Calculated properties

With ωB97M-V//r2SCAN+rVV10 with a CCSD(T) cluster correction, we obtain for the ligand transfer F* + SnCl4 → Cl* + SnFCl3, which hands Cl to a top Si atom (originally bonded to 3 O and 1 F) on amorphous SiO2 with 4.1 F/nm² (A = 1.45 nm² per surface cell) (remark: not checked against measurements; one patch of a glass that a learned potential made; the surface is metastable, as it has a lower form) an E_ads of the reactant prior to reaction (more negative = stronger binding) of -0.61 eV, a reaction energy from the separated reactants to the separated products of 0.97 eV, a final-state energy before desorption, relative to the separated reactants of 0.64 eV and a desorption energy of the volatile product of 0.32 eV.
Calculations on the etch step (*Ge)(*GeH)2Ge• + SF4(g) → (*Ge)(*GeH)2GeF + SF3(g) (the dangling bond taking F from SF4) on Ge(110) with a monolayer of H (one on each outermost Ge atom) (1.36 nm² slab model) with HSE06-D3(BJ)//r2SCAN+rVV10 with a ωB97M-V cluster correction (remark: not checked against measurements) yield an E_ads = E(surface + reactant) − E(surface) − E(reactant) of -0.15 eV.
With HSE06-D3(BJ)//r2SCAN+rVV10 with a ωB97M-V cluster correction, we obtain for the etch step (*Si)SiF3 + H2O(g) → *SiH + SiF3(OH)(g) (H2O breaking the last Si-Si back bond; once the site has reacted with 2 F2) on Si(110), with one F on each top Si atom (1.25 nm² cell) (remark: not checked against measurements) an E_ads = E(surface + reactant) − E(surface) − E(reactant) of -0.23 eV.